Computed values

SevenNet-0+D3(BJ) (machine-learned potential) predicts that ordered Sb2Se0.5Te2.5 in P1 ((010) biaxial strain, ε∥ = +1%, ε⊥ = 0) has an energy relative to the unstrained cell of 1.700 meV/atom and a mean in-plane stress, positive in tension of 0.839 GPa.
PET-OMat-S (machine-learned potential) gives Cr2WMoN4 in P3m1 ((0001)-plane biaxial strain: -1.2%) an energy relative to the unstrained cell of 5.149 meV/atom and a mean in-plane stress, positive in tension of -7.721 GPa.
PET-OMat-S+D3(BJ) (machine-learned potential) predicts that VAsO5 (vanadyl arsenate) in Pmn2_1 ((001)-plane biaxial strain: -1.5%) has an energy relative to the unstrained cell of 1.471 meV/atom and a mean in-plane stress, positive in tension of -1.141 GPa.
EAM (force field) predicts that CoFe in C2/m (uniaxially strained by +1.5% along [010]) has an energy relative to the unstrained cell of 1.360 meV/atom and a uniaxial stress, positive in tension of 2.640 GPa.
PBE predicts that Hg4SnGeSe8 in C2 (uniaxially strained by +1.2% along [010]) has an energy relative to the unstrained cell of 0.303 meV/atom and a uniaxial stress, positive in tension of 0.278 GPa.
PET-OMat-S (machine-learned potential) gives Fe6Ga2C in P4/mmm ((100)-plane biaxial strain: -3.6%) an energy relative to the unstrained cell of 30.60 meV/atom and a mean in-plane stress, positive in tension of -12.79 GPa.
PBE predicts that HfZr3O8 in Pmm2 (+6.75% shear strain between [100] and [010]) has an energy relative to the unstrained cell of 25.57 meV/atom and a shear stress of 10.53 GPa.
PBE gives BaMgTe2O7 in Ama2 (uniaxially strained by -3% along [100]) an energy relative to the unstrained cell of 7.802 meV/atom and a uniaxial stress, positive in tension of -5.599 GPa.
LDA predicts that WMoS2Te2 in P-6m2 (-4.5% strain along [1-100], no Poisson relaxation) has an energy relative to the unstrained cell of 28.12 meV/atom and a uniaxial stress, positive in tension of -9.505 GPa.
HSE06 gives MgAgAs-type TiPtGe ((111)-plane biaxial strain: +0.5%) (remark: doubtful: it includes the strain energy of another functional's geometry) an energy relative to the unstrained cell of 0.316 meV/atom.
MACE-MPA-0+D3(BJ) (machine-learned potential) predicts that MgBiSbSe4 in C2/m (uniaxially strained by -1% along [100]) has an energy relative to the unstrained cell of 0.348 meV/atom and a uniaxial stress, positive in tension of -0.432 GPa.
MACE-MPA-0 (machine-learned potential) predicts that CrTi2HfN4 in Pmmm (+2% biaxial strain in the (001) plane, other dimensions held) has an energy relative to the unstrained cell of 10.99 meV/atom and a mean in-plane stress, positive in tension of 8.471 GPa.
PET-OMat-S (machine-learned potential) gives orthorhombic lanthanum dititanate in Cmc2_1 ((001)-plane biaxial strain: -0.75%) an energy relative to the unstrained cell of 0.942 meV/atom and a mean in-plane stress, positive in tension of -1.585 GPa.
PET-MAD-S 1.6 (machine-learned potential) predicts that LaAu2Si2 in I4/mmm ((001)-plane biaxial strain: -1.5%) has an energy relative to the unstrained cell of 4.844 meV/atom and a mean in-plane stress, positive in tension of -2.761 GPa.
PBEsol gives In3Ga3N4As2 in Cm ((001)-plane biaxial strain: +2%) (remark: doubtful) an energy relative to the unstrained cell of 5.368 meV/atom.
EDIP (force field) predicts that wurtzite silicon carbide (uniaxially strained by -1.5% along [11-20]) has an energy relative to the unstrained cell of 2.913 meV/atom and a uniaxial stress, positive in tension of -6.006 GPa.
PBEsol gives In3Ga3PAs5 in Pmm2 (uniaxially strained by +0.75% along [001]) an energy relative to the unstrained cell of 0.263 meV/atom and a uniaxial stress, positive in tension of 0.478 GPa.
PBE predicts that Cu6SnSb in Pmm2 (uniaxially strained by -1.5% along [001]) (remark: doubtful) has an energy relative to the unstrained cell of 0.834 meV/atom.
MACE-MPA-0 (machine-learned potential) gives MnP-type NiSi in Pnma (+1.5% biaxial strain in the (001) plane) an energy relative to the unstrained cell of 4.080 meV/atom and a mean in-plane stress, positive in tension of 3.509 GPa.
MACE-MPA-0 (machine-learned potential) predicts that Fe (iron) in Im-3m ((001)-plane biaxial strain: +1.6%) has an energy relative to the unstrained cell of 5.234 meV/atom and a mean in-plane stress, positive in tension of 4.370 GPa.
PET-OMat-S (machine-learned potential) predicts that Fe2Pt3Ni3 in P4mm ((001)-plane biaxial strain: -1%) has an energy relative to the unstrained cell of 2.078 meV/atom and a mean in-plane stress, positive in tension of -2.526 GPa.
PET-OMat-S (machine-learned potential) predicts that WMoRu5Ir in Amm2 (+3.6% shear strain between [100] and [001]) has an energy relative to the unstrained cell of 7.956 meV/atom and a shear stress of 5.032 GPa.
PET-MAD-S 1.6 (machine-learned potential) predicts that Ru3Cu2NiAl6 in Cmmm (uniaxially strained by -1.2% along [010]) has an energy relative to the unstrained cell of 1.698 meV/atom and a uniaxial stress, positive in tension of -3.535 GPa.
rigid-ion Morse (force field) gives cubic SrZrO3 in Pm-3m (+2% biaxial strain in the (111) plane) an energy relative to the unstrained cell of 9.871 meV/atom and a mean in-plane stress, positive in tension of 5.419 GPa.
PET-OMat-S (machine-learned potential) gives ordered Hf0.5Zr0.5O2 in P-4m2 ((001)-plane biaxial strain: -2%) an energy relative to the unstrained cell of 16.19 meV/atom and a mean in-plane stress, positive in tension of -11.63 GPa.
GFN1-xTB (tight binding) gives ordered Sn0.25Si0.25Ge0.5 in Cm ((001) biaxial strain, ε∥ = +2%, ε⊥ = 0) an energy relative to the unstrained cell of 9.675 meV/atom and a mean in-plane stress, positive in tension of 2.938 GPa.
SevenNet-0 (machine-learned potential) predicts that Nb4CN3 in P-3m1 (uniaxially strained by +1.5% along [0001]) has an energy relative to the unstrained cell of 2.378 meV/atom and a uniaxial stress, positive in tension of 4.392 GPa.
r2SCAN predicts that In3SbP2 in I-4m2 (-1% biaxial strain in the (110) plane) has an energy relative to the unstrained cell of 1.495 meV/atom and a mean in-plane stress, positive in tension of -0.843 GPa.
Stillinger-Weber (force field) predicts that Cd6ZnSTe6 in Cm (+0.5% biaxial strain in the (100) plane) has an energy relative to the unstrained cell of 0.430 meV/atom and a mean in-plane stress, positive in tension of 0.437 GPa.
PET-OMat-S (machine-learned potential) predicts that Zn4SnGeSi2N8 in P1 (-3% biaxial strain in the (001) plane) has an energy relative to the unstrained cell of 21.51 meV/atom and a mean in-plane stress, positive in tension of -9.917 GPa.
PBE gives a sheet of In6TeSSe4 (uniaxial strain of +3.2% in the sheet plane, transverse to the shortest primitive vector, no Poisson relaxation) an energy relative to the unstrained cell of 4.679 meV/atom and a uniaxial stress, positive in tension of 1.478 N/m.
rigid-ion Morse (force field) predicts that Mg2SnGeO6 in R3 (uniaxially strained by -1% along [11-20]) has an energy relative to the unstrained cell of 0.845 meV/atom and a uniaxial stress, positive in tension of -2.558 GPa.